First-principles data

formula	symmetry	system	method	remark	result
GeBiSbTe4	C2/m	sheet, 1 layer	rev-vdW-DF2	-	harmonic mean of the directional hole effective masses 0.461 m0
ZnAl2SiAs4	I-42m	-	LDA	-	harmonic mean of the directional hole effective masses 0.217 m0; G_Hill 44.56 GPa; E_VRH 112.0 GPa; elastic stiffness c11 117.6 GPa; elastic stiffness c12 55.67 GPa; elastic stiffness c13 56.59 GPa
PoBiBr	No. 156	sheet, 1-layer slab	MS2	-	harmonic mean of the directional hole effective masses 0.427 m0
Tl2SeCl2Br4	No. 87	-	PBEsol	doubtful	harmonic mean of the directional hole effective masses 0.960 m0